Computed values

compound & symmetry & functional & magnetic moment [μB per atom] \\
\hline
K2LiO4V & C222_1, No. 20 & r2SCAN & 0.00 \\